Calculations on Ir₆W₅V in Immm with DFT (r2SCAN) yield an unscreened free-electron (Drude) plasma energy of 6.92 eV, a smallest principal value of unscreened ħω_p of 6.40 eV, a lowest-energy plasmon of 9.23 eV, an opaque-surface solar absorptance α_sol of 38 %, a daylight transmittance of a 10 nm film of 14 % and a width of the hyperbolic region of 0.00 eV.
With DFT (r2SCAN), we obtain for InPt₆Pd₅ in Immm an unscreened free-electron (Drude) plasma energy of 4.77 eV, a smallest principal value of unscreened ħω_p of 4.47 eV, a plasmonic quality factor −ε_1/ε_2 at 633 nm of 0.90, an opaque-surface solar absorptance α_sol of 25 %, a daylight transmittance of a 10 nm film of 21 % and a width of the hyperbolic region of 0.00 eV.